First-principles data

Calculations on In4B4P2Sb3As3 (space group Fmm2) with DFT-HSE06 (remark: doubtful: it includes the strain energy of another functional's geometry) yield a ΔH_mix relative to In2B2PSb3 (P-4m2) and In2B2PAs3 (P-4m2) of -4.043 meV atom⁻¹.